DFT results

alpha-O4TeV, uniaxially strained by +4.5% along [100], zero transverse strain by PET-OMat-S (machine-learned potential) → total energy per atom referenced to zero strain 7.342 meV per atom, uniaxial stress (tension positive) 3.723 GPa
nevskite (BiSe), -4.5% biaxial strain in (0001), no Poisson relaxation by PBE+D3(BJ) (remark: doubtful) → total energy per atom referenced to zero strain 45.29 meV per atom
Cr3Si-type Nb3Pt, biaxially strained by -1% in the (001) plane by PET-OMat-S (machine-learned potential) → total energy per atom referenced to zero strain 4.821 meV per atom, ⟨σ∥⟩ (tension positive) -4.437 GPa
ZrTiS6, sheet, +4.5% biaxial strain in its plane by DFT (PBEsol) → total energy per atom referenced to zero strain 30.30 meV per atom, avg. in-plane σ2D (tension > 0) 4.819 N/m
Ba2SrTi3O9 [Pmm2], +0.5% uniaxial strain along [100] by rigid-ion Morse (force field) (remark: doubtful) → total energy per atom referenced to zero strain 0.137 meV per atom, uniaxial stress (tension positive) 0.683 GPa
MgO4Zn3 [I-42m, no. 121], biaxially strained by -1.5% in the (001) plane by SevenNet-l3i5 (machine-learned potential) → total energy per atom referenced to zero strain 1.731 meV per atom, ⟨σ∥⟩ (tension positive) -1.523 GPa
calcite-type AlBO3 [R-3c], +1.5% biaxial strain in the (0001) plane by vdW-DF-C09 → total energy per atom referenced to zero strain 6.719 meV per atom, ⟨σ∥⟩ (tension positive) 8.327 GPa
β-InSe, biaxially strained by +1.5% in the (0001) plane by PBEsol+D3(BJ) → total energy per atom referenced to zero strain 3.086 meV per atom, ⟨σ∥⟩ (tension positive) 1.141 GPa
Hf3O8Zr [P-4m2, no. 115], biaxially strained by +1.2% in the (001) plane by DFT-LDA → total energy per atom referenced to zero strain 6.017 meV per atom, ⟨σ∥⟩ (tension positive) 7.339 GPa
LiTl2Bi3Se6 [C2/m], +1.5% biaxial strain in the (010) plane, other dimensions held by PET-OMat-S (machine-learned potential) → total energy per atom referenced to zero strain 3.061 meV per atom, ⟨σ∥⟩ (tension positive) 1.083 GPa
In2Ga3AlN6 [Pm], +1.5% biaxial strain in the (001) plane, other dimensions held by DFT (PBE) → total energy per atom referenced to zero strain 6.162 meV per atom, ⟨σ∥⟩ (tension positive) 5.073 GPa
InN, biaxially strained by +3% in the (0001) plane by vdW-DF-cx → total energy per atom referenced to zero strain 18.45 meV per atom, ⟨σ∥⟩ (tension positive) 5.922 GPa
4H-CSi [P63mc, no. 186], +1% biaxial strain in (10-10), no Poisson relaxation by Tersoff (force field) → total energy per atom referenced to zero strain 3.678 meV per atom, ⟨σ∥⟩ (tension positive) 5.718 GPa
cubic Li3Bi [Fm-3m], +2.4% biaxial strain in the (001) plane, other dimensions held by CHGNet 0.3.0 (machine-learned potential) → total energy per atom referenced to zero strain 3.174 meV per atom, ⟨σ∥⟩ (tension positive) 0.938 GPa
CoGeLi2O4 [P2/m, no. 10], uniaxially strained by +2% along [010], zero transverse strain by PET-OMat-S (machine-learned potential) → total energy per atom referenced to zero strain 3.141 meV per atom, uniaxial stress (tension positive) 5.399 GPa
Ge2Si [Pmn21, no. 31], uniaxially strained by -3% along [001] by Tersoff (force field) → total energy per atom referenced to zero strain 6.779 meV per atom, uniaxial stress (tension positive) -3.263 GPa
SnGe2Se3 [Cm], +1.5% shear strain between [001] and [010] by DFT (PBEsol) → total energy per atom referenced to zero strain 0.100 meV per atom, shear stress 0.104 GPa
SiGe3 [P3m1], +3% biaxial strain in the (0001) plane, other dimensions held by DFT (PBE) → total energy per atom referenced to zero strain 20.40 meV per atom, ⟨σ∥⟩ (tension positive) 4.426 GPa
GeN4Si2 [Pm, no. 6], uniaxially strained by +3% along [010] by PET-OMAD-S (machine-learned potential) → total energy per atom referenced to zero strain 12.45 meV per atom, uniaxial stress (tension positive) 11.88 GPa
one-dimensional long-period superstructure Cu3Pd [P4/mmm, no. 123], strained +5.4% in shear between [001] and [100] by MEAM (force field) → total energy per atom referenced to zero strain 8.927 meV per atom, shear stress 4.448 GPa
SSe3Zr2, 2D sheet, isotropic in-plane strain of -1.5% by DFT-LDA → total energy per atom referenced to zero strain 5.105 meV per atom, avg. in-plane σ2D (tension > 0) -1.436 N/m
B4CrFe [P-6m2, no. 187], uniaxially strained by +1% along [1-100] by PET-OMat-S (machine-learned potential) → total energy per atom referenced to zero strain 0.879 meV per atom, uniaxial stress (tension positive) 3.528 GPa
Hf3NbO8 [P-4m2, no. 115], biaxially strained by -2% in the (001) plane by PET-OMat-S (machine-learned potential) → total energy per atom referenced to zero strain 15.71 meV per atom, ⟨σ∥⟩ (tension positive) -11.55 GPa
gamma-N3Nb4, biaxially strained by +3% in the (001) plane by MACE-MPA-0 (machine-learned potential) → total energy per atom referenced to zero strain 37.29 meV per atom, ⟨σ∥⟩ (tension positive) 15.15 GPa
Cs2SnBrI5 [I4mm], +2.4% biaxial strain in the (001) plane by PET-MAD-S 1.6 (machine-learned potential) → total energy per atom referenced to zero strain 1.941 meV per atom, ⟨σ∥⟩ (tension positive) 0.327 GPa
InGaN2 [P3m1], +1.5% biaxial strain in the (0001) plane by DFT (PBEsol) → total energy per atom referenced to zero strain 5.192 meV per atom, ⟨σ∥⟩ (tension positive) 4.222 GPa
O4RuTa [P21/c, no. 14], uniaxially strained by +2.4% along [001] by MACE-MPA-0 (machine-learned potential) → total energy per atom referenced to zero strain 4.947 meV per atom, uniaxial stress (tension positive) 6.302 GPa
K2TaCl6 [Fm-3m], +2% uniaxial strain along [110] by PET-MAD-S 1.6 (machine-learned potential) → total energy per atom referenced to zero strain 0.721 meV per atom, uniaxial stress (tension positive) 0.396 GPa
Ni4GeSi3 [Pm], -1.2% biaxial strain in the (001) plane by PET-OMat-S (machine-learned potential) → total energy per atom referenced to zero strain 2.591 meV per atom, ⟨σ∥⟩ (tension positive) -2.842 GPa
As2Fe2H2O10Pb [C2/m, no. 12], biaxially strained by -2% in the (100) plane by PET-OMat-S (machine-learned potential) → total energy per atom referenced to zero strain 5.291 meV per atom, ⟨σ∥⟩ (tension positive) -3.661 GPa
C15 Au2Na, -1.5% biaxial strain in (001), no Poisson relaxation by PET-MAD-S 1.6 (machine-learned potential) → total energy per atom referenced to zero strain 4.953 meV per atom, ⟨σ∥⟩ (tension positive) -2.701 GPa
H2ZnO2, sheet, +1% biaxial strain in its plane by PET-OMat-S (machine-learned potential) → total energy per atom referenced to zero strain 0.934 meV per atom, avg. in-plane σ2D (tension > 0) 0.834 N/m